{"formula": "Ta3MoW4B4 (tantalum molybdenum tungsten boride)", "sg": "Amm2", "xc": "PBEsol", "volume per atom [Å³/atom]": 12.6}